At the DFT (PBE) level, MoAl2 (P4/mmm) (-0.75% biaxial strain in the (001) plane) (remark: without LO-TO splitting) shows a highest optical phonon frequency at Γ of 380 cm-1. According to DFT (PBE), CaCNi3 (Pm-3m) has an E_form of -0.04 eV/atom.